Compound & Symmetry & Theory & Result \\
\hline
Rb2PdCl4 & P4/mmm & r²SCAN+rVV10 & mh (∥ ab) 31 m_0; mh* (∥ c) 2.3 m_0 \\
Fe₇Se₈ & P3₁21, trigonal & DFT (r2SCAN) & mh (∥ ab) 3.3 m_0; mh* (∥ c) 1.6 m_0 \\
CoCuS₄Si & Imma, orthorhombic & DFT (r2SCAN) & effective hole mass parallel to b 0.63 m_0; mh* (∥ c) 0.81 m_0; m*h,a 2.3 m_0 \\
H₃NaO₆Se₂ & P2₁/c, monoclinic & DFT (r2SCAN) & hole effective mass mh* at 28° from the (100) normal 3.2 m_0; hole effective mass at 10° from [101̄] 9.3 m_0; effective hole mass parallel to b 10 m_0 \\
FO₅V₃ & Pmn2₁, orthorhombic & r²SCAN+U & mh* (∥ c) 3.9 m_0; m*h,a 4.7 m_0; effective hole mass parallel to b 5.5 m_0 \\
C₁₂H₁₄N₂O₄S & Pc, monoclinic & r²SCAN+rVV10 & effective hole mass parallel to b 1.7 m_0; valence-band hole effective mass at an angle of 5° to c 34 m_0 \\
NaLa(CO3)2 & Pmc21 & DFT (r2SCAN) & m*h,a 1.7 m_0; effective hole mass parallel to b 8.3 m_0; mh* (∥ c) 11 m_0 \\
C16H12BrNO & P-1 & r²SCAN+rVV10 & effective mass of holes at 15° to the a-axis 4.2 m_0; m* of holes at 5° from the normal to (001) 9.2 m_0; hole effective mass at 12° from the b axis 20 m_0 \\
AsBe₂PSr & I4mm, tetragonal & DFT (r2SCAN) & mh (∥ ab) 0.27 m_0; mh* (∥ c) 1.7 m_0 \\
DyILi₂O₆ & R3̄, rhombohedral & DFT (r2SCAN) & mh (∥ ab) 6.1 m_0; mh* (∥ c) 3.3 m_0 \\
BrI₃Tc & P2₁/m, monoclinic & r²SCAN+rVV10 & mh* (∥ c) 1.3 m_0; effective mass of holes normal to the (100) plane 1.9 m_0; effective hole mass parallel to b 1.9 m_0 \\
GaAlO3 & Pna21 & DFT (r2SCAN) & m*h,a 7.7 m_0; mh* (∥ c) 13 m_0; effective hole mass parallel to b 24 m_0 \\
CaHf₂O₈W & Cmmm, orthorhombic & DFT (r2SCAN) & m*h,a 2.1 m_0; effective hole mass parallel to b 2.9 m_0; mh* (∥ c) 3.1 m_0 \\
C₈H₄N₄O₂Pb & C222₁, orthorhombic & r²SCAN+rVV10 & mh* (∥ c) 0.99 m_0; m*h,a 13 m_0; effective hole mass parallel to b 43 m_0 \\
AsCd₂P₃Sn₂ & C2, monoclinic & r²SCAN+rVV10 & effective mass of holes normal to the (100) plane 0.29 m_0; effective hole mass parallel to b 0.41 m_0; mh* (∥ c) 0.45 m_0 \\
Br₅CaCs₂Cu & Cmc2₁, orthorhombic & r²SCAN+rVV10 & m*h,a 1.5 m_0; mh* (∥ c) 4.5 m_0 \\
CsFHI & Cm, monoclinic & r²SCAN+rVV10 & valence-band hole effective mass at an angle of 12° to c 1.8 m_0; hole effective mass mh* at 12° from the (100) normal 4.5 m_0; effective hole mass parallel to b 4.7 m_0 \\
O₆TiWZn & P3̄1c, trigonal & DFT (r2SCAN) & mh (∥ ab) 2.7 m_0; mh* (∥ c) 0.88 m_0 \\
Rb3BAs2 & C2/c & r²SCAN+rVV10 & effective mass of holes at 10° to the a-axis 1.7 m_0; m* of holes at 10° from the normal to (001) 2.1 m_0; effective hole mass parallel to b 3.0 m_0 \\
O₈TiV₃ & Cc, monoclinic & r²SCAN+U & mh* (∥ c) 1.7 m_0; effective hole mass parallel to b 2.2 m_0 \\
ScPO4 & P63mc & DFT (r2SCAN) & mh (∥ ab) 3.1 m_0; mh* (∥ c) 2.5 m_0 \\
C12H8MnN2O4 & C2/c & r²SCAN+rVV10 & m*h,a 15 m_0; effective hole mass parallel to b 47 m_0 \\
C₁₀H₁₀N₄ & P1̄, triclinic & r²SCAN+rVV10 & effective hole mass at 23 degrees from the direction perpendicular to the a–c plane 10 m_0; hole effective mass at 17° from [011] 16 m_0; effective mass of holes at 25° to the a-axis 30 m_0 \\
KLiMoO₄·H₂O & Pbca, orthorhombic & DFT (r2SCAN) & effective hole mass parallel to b 5.5 m_0; m*h,a 19 m_0; mh* (∥ c) 39 m_0 \\
Al₂As₄Ca₃ & Pnnm, orthorhombic & DFT (r2SCAN) & mh* (∥ c) 0.24 m_0; effective hole mass parallel to b 0.74 m_0; m*h,a 1.7 m_0 \\
KTlCdF6 & P312 & DFT (r2SCAN) & mh (∥ ab) 7.2 m_0 \\
Cs3KH4 & Cmmm & r²SCAN+rVV10 & m*h,a 0.69 m_0; mh* (∥ c) 0.69 m_0; effective hole mass parallel to b 1.3 m_0 \\
Cl₃Gd₅O₁₀Te₂ & C2/m, monoclinic & DFT (r2SCAN) & effective hole mass parallel to b 0.81 m_0 \\
AtNpO & P4/nmm, tetragonal & r²SCAN+rVV10 & mh (∥ ab) 6.8 m_0 \\
CaMgPSbSr & Cmc2₁, orthorhombic & r²SCAN+rVV10 & m*h,a 0.25 m_0; mh* (∥ c) 2.2 m_0; effective hole mass parallel to b 4.6 m_0 \\
AlInMgO₄ & P4₁22, tetragonal & DFT (r2SCAN) & mh (∥ ab) 1.3 m_0; mh* (∥ c) 22 m_0 \\
F₇SnY & P2₁, monoclinic & DFT (r2SCAN) & effective hole mass parallel to b 6.7 m_0 \\